Calculated properties

According to GAM, the InAl$_{3}$As$_{3}$Sb(11-20) surface (space group P3m1, #156) (thickness t = 8.3 Å) (remark: doubtful: it includes the strain energy of another functional's geometry) has a surface energy σ of 0.39 J m⁻². According to PET-OMAD-S (machine-learned potential), a neutral Al-on-Cu antisite in V2CuAl (space group P4/mmm) (32-atom cell, from the pure elements) has a ΔE$_{f}$ of -0.21 eV. At the HISS level, the (100) surface of AuIn8 (space group I4/mmm) (9.8 Å film) shows a calculated electronic band gap of 0.00 eV. According to r2SCAN+SOC, the TaAu$_{2}$Cu(110) surface (space group P4mm, #99) (thickness t = 10.1 Å) has a N(E) within ~0.2 eV of E$_{F}$ of 0.622 states/eV per atom. At the r2SCAN meta-GGA level, the Hf$_{2}$NiC(110) surface (space group Cmcm, #63) (thickness t = 13.1 Å) shows a N(E) within ~0.2 eV of E$_{F}$ of 0.578 states/eV per atom. According to optB86b-vdW, an ultrathin sheet of GeGaSbSe (space group P3m1, #156) (1 layer thick) has a cleaving energy of 0.34 J m⁻². According to rev-vdW-DF2, a (001)-oriented slab of BaMg$_{2}$Au (thickness t ≈ 13 Å (ordered-cell indices), In substitution at the outermost Mg sites) has a calculated electronic band gap of 0.00 eV. At the Stillinger-Weber (force field) level, the ordered Cd$_{0.6}$Hg$_{0.4}$Te(100) surface (space group Imm2, #44) (thickness t = 9.2 Å) shows a surface energy σ of 0.52 J m⁻². At the DFT (PBEsol) level, a neutral Mo-on-Zr antisite (site 2 of 2) in Zr3Nb2MoN6 (space group P-6m2) (48-atom cell, from the pure elements) shows a ΔE$_{f}$ of 2.31 eV. According to PET-OMat-S (machine-learned potential), Sc6C2Bi3 (space group I4/mmm) (remark: without LO-TO splitting) has a highest optical phonon frequency at Γ of 535 1/cm. According to r2SCAN meta-GGA, Cs$_{2}$SiH$_{6}$ (space group P-3m1, #164) has a V/N of 16.1 Å³ per atom. According to HSE06 hybrid DFT, Ca$_{2}$ZnNSb (space group P2$_{1}$/m, #11) has an enthalpy of formation of -0.82 eV/atom. According to HISS, the BaLaFeO$_{4}$(100) surface (space group I4mm, #107) (thickness t = 9.4 Å) has a maximum spin magnetic moment on a single atom of 4.166 μB. At the DFT (PBEsol) level, ordered Cd$_{0.8}$Hg$_{0.2}$Te (space group Cm, #8) shows an enthalpy of formation of -0.33 eV/atom. At the DFT (PBEsol) level, GaAl3As2Sb2 (space group Cm) shows a hole effective mass (harmonic mean over directions) of 0.154 m_e, a G$_{Hill}$ of 33.98 GPa, a Hill Young's modulus E$_{H}$ of 85.93 GPa, a polycrystalline Poisson's ratio ν (Hill average) of 0.265, an empirically estimated Vickers hardness of 5.131 GPa and a longitudinal wave speed c$_{L}$ in a polycrystal of 4.923 km s⁻¹. At the BEEF-vdW level, In substituting for Sn in Ag6SnSb (space group P4/mmm) (1 in 4) shows a N(E) within ~0.4 eV of E$_{F}$ of 0.291 states/eV per atom. According to HSE06 hybrid DFT, a (10-10) film of KCoCl3 (about 12 Å thick (on the ordered crystal's own axes), with Rb for the outermost K) has a maximum spin magnetic moment on a single atom of 2.668 μB. At the PBEsol+DMFT level, the LiSr$_{2}$RuO$_{6}$(100) surface (space group I4/m, #87) (thickness t = 5.4 Å) shows a largest long-lived d-shell local moment in the paramagnetic state of 0.842 μB and a highest instantaneous on-site magnetic moment of the d electrons of 1.749 μB. At the DFT-LDA level, TiSi$_{4}$TaC$_{6}$ (space group P3m1, #156) shows a N(E) within ~0.4 eV of E$_{F}$ of 0.181 states/eV per atom. At the DFT-LDA level, the MoGe$_{2}$O$_{6}$(001) surface (space group C2/c, #15) (thickness t = 10.6 Å) (remark: doubtful: the run may have ended in a false, metastable or unconverged electronic or spin state) shows a N(E) within ~0.2 eV of E$_{F}$ of 0.567 states/eV per atom and a maximum spin magnetic moment on a single atom of 0.000 μB. According to HSE06 hybrid DFT, a neutral Ga vacancy (site 2 of 2) in CrGa2AlO6 (space group R3) (40-atom cell, from the pure elements) (remark: doubtful: it includes the strain energy of another functional's geometry) has a ΔE$_{f}$ of 7.90 eV. At the SevenNet-0 (machine-learned potential) level, Zn-site Li ($\mathrm{Li_{Zn}}$) in Ba$_{2}$PtCuZn$_{6}$ (space group R-3m, #166) (sublattice concentration 1/18) shows a substitutional energy of 0.07 eV. At the r2SCAN+rVV10 level, the nickel nitride(11-20) surface (space group P6$_{3}$22, #182) (thickness t = 4.5 Å) shows a workfunction of 4.71 eV. According to r2SCAN meta-GGA, Ti$_{2}$TaRh$_{3}$ (space group P4/mmm, #123) has an enthalpy of formation of -0.70 eV/atom. At the PET-OMat-S (machine-learned potential) level, the (11-20) surface of Al2C (space group P-3m1) (6.2 Å film) shows a surface energy σ of 1.85 J m⁻². At the TPSS level, BaMoW$_{2}$Se$_{3}$ (space group P2$_{1}$/m, #11) (remark: doubtful: it includes the strain energy of another functional's geometry) shows a mixing energy relative to BaMo$_{3}$Se$_{3}$ and BaW$_{3}$Se$_{3}$ in the P63/m structure of -0.025 meV per atom. According to DFT (PBEsol), a neutral interstitial O atom ($\mathrm{O_{i}}$) in Ti$_{3}$Mo$_{2}$Al$_{2}$C$_{3}$ (space group R3m, #160) (supercell size: 40 atoms) has a N(E) within ~0.4 eV of E$_{F}$ of 0.439 states/eV per atom. According to HSE12, the Ta$_{2}$Se$_{3}$(010) surface (space group P2$_{1}$/m, #11) (thickness t = 6.7 Å) (remark: doubtful: it includes the strain energy of another functional's geometry) has a surface energy σ of 0.80 J m⁻². At the DFT (PBEsol) level, the ζ-V$_{4}$C$_{3}$(10-11) surface (thickness t = 10.0 Å) shows a workfunction of 4.74 eV. At the rVV10 level, TiSe2 (space group R-3m) shows a N(E) within ~0.2 eV of E$_{F}$ of 0.307 states/eV per atom and an average Fermi velocity of 3.544 10⁵ m/s. According to DFT (PBEsol), the MgAu$_{7}$Al$_{2}$(110) surface (space group I4/mmm, #139) (thickness t = 8.5 Å) has a N(E) within ~0.2 eV of E$_{F}$ of 0.294 states/eV per atom. At the HSE06 hybrid DFT level, S-site B ($\mathrm{B_{S}}$) in a sheet of CoTeS (sublattice concentration 1/12) shows a calculated energy separation between the highest filled and lowest empty states of 0.000 eV.